Compound, Symmetry, System, Theory, Remark, Result
isolated Ni⁰–Rb⁰ atom pair, -, "lowest electronic state found, spin-unrestricted", scalar-relativistic r2SCAN, -, difference between the numbers of majority- and minority-spin electrons at 1.2 Å 1; difference between the numbers of majority- and minority-spin electrons at 1.3 Å 1; difference between the numbers of majority- and minority-spin electrons at 1.4 Å 1; difference between the numbers of majority- and minority-spin electrons at 1.5 Å 1; difference between the numbers of majority- and minority-spin electrons at 1.6 Å 1; difference between the numbers of majority- and minority-spin electrons at 1.8 Å 1
a Si dangling bond (backed by three N) near the interface of SiO2 on Si3N4, -, "2.0 Å into the amorphous Si3N4 from interface 1, Fermi level at the VBM of amorphous Si3N4, against H2 molecules", r2SCAN meta-GGA, one site in one model; not checked against measurements, E_form(q = +1) with respect to the H-passivated site 1.36 eV; E_form(q = 0) with respect to the H-passivated site 1.78 eV; E_form(q = -1) with respect to the H-passivated site 3.99 eV
non-crystalline InGaZnO4, -, "O atom (neighbours Ga at 1.87 Å (which has 4 O), Ga at 1.90 Å (4 O), In at 2.13 Å (5 O); 2.42 Å from the defect) at an O vacancy (charge +2; the missing O was bonded to 3 In and 1 Ga; nearest metals In at 2.2 Å, Ga at 2.4 Å, In at 2.4 Å, In at 2.6 Å and Ga at 3.4 Å)", HSE06 ΔSCF on r2SCAN geometries, "not checked against measurements; a learned potential made the glass; without the cell's charged background, about 0.2 eV higher per unit of positive charge", O 1s core-level binding energy shift relative to the O average in the defect-free film 1.20 eV
P42/mnm phase of SnO2 in which hydrogen substitutes for 1.04% of the oxygen atoms (5.7×10²⁰ dopants per cm³), -, "periodic array of neutral dopants, at the undoped r2SCAN lattice, no spin-orbit coupling", LAK on r2SCAN geometries, the same calculation in HSE06 missed its lab check, "ΔEBM (pristine host, rigid-band model, equal electron density) 0.990 eV; electron optical mass (pristine host, rigid-band model, same carrier concentration) 0.350 m_0; unscreened plasma energy of the undoped host in the rigid-band approximation at the same electron concentration 1.50 eV"
gaseous Hf(O)H⁺, -, "rearranged, cation of: hydridooxohafnium", ωB97M-V//ωB97X-D3(BJ), -, spin multiplicity of the lowest electronic state 3
B-La co-doped wurtzite AlN with 4.17% B and 4.17% La on the cation sites, -, "stress-free, one quasi-random Al44B2La2N48 cell", r2SCAN+rVV10, -, theoretical density 3.550 g/cm^3; effective polar phonon frequency perpendicular to c 615 cm-1; effective polar phonon frequency parallel to c 566 cm-1
gas-phase reaction GeH3(tBu) → GeH2 + isobutane, -, -, ωB97M-V//PBE0-D3(BJ), not checked against measurements, "ΔH_298K for the reaction 124.2 kJ/mol; ΔrG (298 K, 1 bar) 77 kJ/mol; ΔrG (500 K, 1 bar) 45 kJ/mol; ΔrG (700 K, 1 bar) 14 kJ/mol"
bare Al(111), -, "O atom (bonded to 3 Al of the surface; one of 2 alike) of reacted O2 (split into 2 × O (on Al)), coverage 0.91 per nm²", r2SCAN ΔSCF on r2SCAN+rVV10 geometries, "its lab check passed, but had no case like this; other products may be lower", Fermi-referenced O 1s XPS binding energy calibrated to a single measured peak 531.00 eV
clean ruthenium (0001) surface, -, "(cyclopentadienyl)tris(dimethylamido)hafnium adsorbed on a full inhibitor layer of 2,2,6,6-tetramethyl-3,5-heptanedione (enol) (bound by Hthd → C11H19O2* + ½ H2; 1.9 per nm²), less one molecule per cell,, 1.57 nm² cell", transition-state theory on r2SCAN+rVV10, not checked against measurements; with estimated vibrations, Arrhenius Ea for molecular desorption at 250 °C 2.30 eV; log10 of the frequency factor for molecular desorption in s⁻¹ at 250 °C 23.9; log10 of the molecular desorption rate constant in s⁻¹ at 150 °C -3.6; log10 of the molecular desorption rate constant in s⁻¹ at 250 °C 1.7; log10 of the molecular desorption rate constant in s⁻¹ at 350 °C 5.2
Hf2CuGe4, Cmcm, "r2SCAN structure, axes c < a < b", r2SCAN + Boltzmann transport with a constant relaxation time, this method missed its lab check on Hall coefficients for a constant mean free path; a component's sign depends on the scattering that is assumed; so anisotropic that a polycrystal's value can lie far from the mean, "weak-field ordinary Hall coefficient at 295 K with the magnetic field along the a axis 10.2 ×10⁻¹⁰ m³/C; ordinary Hall effect (OHE) coefficient in a weak b-axis magnetic field at 295 K (negative for electrons) -0.739 ×10⁻¹⁰ m³/C; weak-field ordinary Hall constant at 295 K for a c-axis field (positive if hole-like) 8.16 ×10⁻¹⁰ m³/C; ordinary Hall coefficient R0 in the weak-field limit at 295 K, averaged over directions (negative for electron-like carriers) 5.87 ×10⁻¹⁰ m³/C"
cubic CoAl, "Pm-3m, No. 221", "freestanding 0.8-nm-thick (110)-oriented thin film, 4 atomic layers, 300 K, current along [001]", r2SCAN on rescaled PBEsol geometries, not checked against measurements, ballistic conductance per width G/W at -0.2 eV relative to the Fermi level 9.55 G₀/nm; ballistic conductance per width G/W at -0.1 eV relative to the Fermi level 9.44 G₀/nm; ballistic conductance per width G/W at +0.1 eV relative to the Fermi level 8.18 G₀/nm; ballistic conductance per width G/W at +0.2 eV relative to the Fermi level 7.46 G₀/nm
"90° H-T (head-to-tail) DW with wall plane (011) in HfO2 (Pca2_1, No. 29)", -, "a twin that exchanges b and c, by the operation (a,c,b)", HSE06 on r2SCAN+rVV10 geometries, not checked against measurements, "calculated bandgap (of a single domain, on the supercell's k-mesh) 6.10 eV; calculated bandgap (with the walls, on the supercell's k-mesh) 6.05 eV; upward shift of the valence band top from its single-domain position 0.06 eV; ΔEc relative to a single domain 0.01 eV; size of the potential step across the wall 0.13 eV"
the gas-phase dissociation SiH2(AsH3) → SiH2 + AsH3, -, -, ωB97M-V//ωB97X-D3(BJ), not checked against measurements, dissociation energy at 0 K 0.72 eV
gaseous VO(NH2)3, -, name: triamidooxovanadium, ωB97M-V//ωB97X-D3(BJ), -, cation relaxation energy (E_relaxed − E_neutral geometry) -0.41 eV; energy change of the anion on relaxation from the neutral geometry -0.97 eV
hexagonal GaN, -, "point defect Mo_i, net spin 2 μB at charge +4 and 3 μB at charge +3, in a metastable form at charge +4", DD-r2SCAN, -, transition level ε(3+/4+) measured from the VBM 0.48 eV; transition level ε(3+/4+) measured down from the CBM 3.21 eV
"asymmetric CSL boundary of fcc Cu with an O interstitial, Σ75, 52.2°, (3 -4 0)/(2 -11 10)", -, "site ranked 2 of 96 from the most stable by a learned potential, 1.04 solute atoms per nm²", RPBE, not checked against measurements, segregation energy vs. lowest-energy bulk site in Cu (E_seg < 0: bound) -0.98 eV
gaseous Rh(CH3O)Cl2, -, -, ωB97X-D3(BJ), -, dipole moment μ 3.08 D
cubic RhAl, "Pm-3m, No. 221", "free-standing wire, 0.96 nm across and running along [111],, 28 atoms per repeat, as Al14Rh14", r2SCAN meta-GGA, -, "broken-bond fraction of the ideal bulk-truncated structure (bulk bonds ≤ 3.09 Å) 27 %; proportion of under-coordinated atoms in the unrelaxed, as-cut geometry 71 %"
first transition state in the aqueous cleavage of the Ga-P bond of Ga(OH)2(H2O)-PH2 (a cluster model of GaP) by acid hydrolysis with H3O⁺, -, "6 further explicit waters, etchant at 1 mol/L, hydrolysis; at this point: 2 H transfers", B3LYP-D4/C-PCM, -, internuclear distance of the scissile Ga–P bond to the leaving group 2.352 angstrom; magnitude of the imaginary wavenumber 1110 cm-1
gas-phase ion-pair formation e⁻ + Ti(NMe2)4 → Ti(NMe2)3⁺ + NMe2⁻ + e⁻, -, -, r2SCAN-D4//ωB97X-D3(BJ), not checked against measurements, "Eth (thermochemical, 0 K) 8.33 eV"
W vacancy in a stack of amorphous SiO2 between W(110) electrodes with 1.8 more O per nm², -, "in the electrode's outer plane at interface 1, at a site bonded to 2 O + 8 W, 8.8×10¹³ per cm²", r2SCAN meta-GGA, one site in one model, distance between the closest O and W atoms across the vacancy 2.07 angstrom
"H-MoSTe on WSe2 (bilayer, AbA BaB, S-Mo-Te bottom to top)", -, "sites lettered from the bottom, anions in capitals, strained to a common lattice", HSE06 on r2SCAN+rVV10 geometries, not checked against measurements, "valence-band maximum (VBM) at Γ vs. vacuum above the slab -3.925 eV; layer-resolved VBM weight (layer 1, numbered bottom to top) 69 %; layer-resolved VBM weight (layer 2, numbered bottom to top) 31 %; conduction-band minimum (CBM) located 0.56 of the way from Γ to K, measured from the upper-surface vacuum level -3.128 eV; CBM weight on layer 1 from the bottom 1 %; CBM weight on layer 2 from the bottom 99 %"
diamond cubic Si, "Fd-3m, No. 227", "(N_Si + N_Si) complex, charge 0, D3d symmetry, local vibrational mode: the highest of 2, shared by the defect's N and N, 2-fold degenerate", r2SCAN meta-GGA, -, "fractional contribution to the mode's kinetic energy from the defect's other nitrogen atom 0.41; proportion of the vibrational mode's kinetic energy carried by one atom of the defect's nitrogen pair 0.38; fraction of the mode's kinetic energy on a Si atom 1.83 Å from the defect's N atom (largest fraction among 6 such atoms) 0.04; 2nd highest kinetic energy distribution (KED) fraction among the 6 silicon atoms 1.83 Å from the defect's nitrogen 0.04; squared amplitude of the normalised mass-weighted eigenvector on a Si atom 1.83 Å from the defect N, 3rd largest of 6 such values 0.03; squared amplitude of the normalized mass-weighted eigenvector on a Si atom 1.83 Å from the defect N, 4th largest of 6 such values 0.03"
amorphous In-Ga-Zn oxide (In:Ga:Zn = 1:3:6), -, "O atom (bonded to 1 In, 2 Ga and 1 Zn; 2.46 Å from the defect) at an O vacancy holding one H (charge +1; as H on metal; the missing O was bonded to 2 In, 1 Ga and 1 Zn; nearest metals In at 1.8 Å, Zn at 2.2 Å, Ga at 2.2 Å, In at 2.5 Å and Zn at 3.4 Å)", LAK on r2SCAN geometries, "such values missed their lab check; a learned potential made the glass; includes a lasting rearrangement of the glass; the sign means little, as η is near 1", ¹⁷O quadrupolar coupling constant C_Q 2.55 MHz